{"compound": "otherwise hydrogen-covered silicon (110) face", "system": "band of the antisymmetric Ge-H stretch of GeH3 bonded to Ge (one mode per cell) at the reacting site before the step GeH3* → GeH* + H2(g) (at two bonded surface atoms (Ge-GeH3 and Ge-H)), 1.3 nm² supercell", "method": "rev-vdW-DF2", "ω_harm [cm-1]": 2053}
{"compound": "β-phase Si3N4 (0001) surface with areal densities of 6.0 NH2/nm² and 6.0 NH/nm²", "system": "band of the antisymmetric N-H stretch of hydrogen-bonded NH2 bonded to Hf and Si (one mode per cell) at the reacting site after the step N-H* + Hf(OMe)4 → N-Hf(OMe)3* + MeOH, 1.5 nm² supercell", "method": "PBEsol", "remark": "such values missed their lab check in r2SCAN+rVV10; the product may have lower forms", "ω_harm [cm-1]": 3368}
{"compound": "α-cristobalite SiO2(101) with 4.9 single silanols per nm²", "system": "band of the C-C stretch of CH bonded to two C and Hf (the higher in wavenumber of 2 such; 2 modes per cell) at the reacting site before the step O-Hf(C5H5)(NMe2)2* → O-HfH(C5H5)(NMe2)* + MeN=CH2 (earlier: HfCp(NMe2)3 binds at O-H and loses NMe2 as HNMe2), 1.6 nm² cell", "method": "PBEsol", "remark": "such values missed their lab check in r2SCAN+rVV10", "intensity-weighted harmonic frequency ΣI_iω_i/ΣI_i [cm-1]": 1379}
{"compound": "monoclinic HfO2", "space_group": "P21/c", "system": "Si on Hf's site next to interstitial N, charge -1, at a 4-fold site of O, C1 symmetry, local vibrational mode: the 3rd highest of 4, mainly a stretch of O-Si", "method": "r2SCAN", "remark": "its lab check passed, but had no case like this", "harmonic vibrational wavenumber [cm-1]": 897, "harmonic wavenumber for ²⁸Si → ³⁰Si isotopic substitution at the Si atom of the defect [cm-1]": 893}